Simulation summary

Within GFN1-xTB (tight binding), PbGeSi4N8 (space group I-4, tetragonal) ([100]–[001] shear strain: +1.5%) (remark: doubtful) is found to have a directional harmonic mean hole mass ⟨1/m_h*⟩⁻¹ of 1.937 m_e.
Within SOGGA, Zr4N4AtI3 (space group P-1, triclinic) is found to have a directional harmonic mean hole mass ⟨1/m_h*⟩⁻¹ of 0.356 m_e.
Within DFT-r2SCAN, C5H12Cl2N2Pd (space group P212121, orthorhombic) (P = 4.5 GPa) (remark: doubtful) is found to have a directional harmonic mean hole mass ⟨1/m_h*⟩⁻¹ of 5.468 m_e.
oxammite (C2H10N2O5) (P = 4 GPa) was studied in r2SCAN+D3(BJ) (remark: doubtful: two programs disagree under rVV10), where its directional harmonic mean hole mass ⟨1/m_h*⟩⁻¹ equals 4.451 m_e.
beta-NaFeO2-type zinc germanium dinitride ([100] axis strained uniaxially by +0.75%) was studied in DFT-PBEsol, where its directional harmonic mean hole mass ⟨1/m_h*⟩⁻¹ equals 0.503 m_e, its strain energy equals 0.442 meV/atom and its uniaxial stress σ (positive in tension) equals 1.967 GPa.
Ca2CdPSb (space group Cmc21, orthorhombic) (uniaxial ε_[100] = +1%, ε_⊥ = 0) was studied in DFT-r2SCAN, where its directional harmonic mean hole mass ⟨1/m_h*⟩⁻¹ equals 0.517 m_e, its strain energy equals 0.754 meV/atom and its uniaxial stress σ (positive in tension) equals 1.028 GPa.
CuAlSTe (space group I212121, orthorhombic) was studied in DFT-PBEsol, where its directional harmonic mean hole mass ⟨1/m_h*⟩⁻¹ equals 0.321 m_e.
Within HSE06+D3, CH7N7O4 (space group Pc, monoclinic) (remark: doubtful) is found to have a directional harmonic mean hole mass ⟨1/m_h*⟩⁻¹ of 4.704 m_e.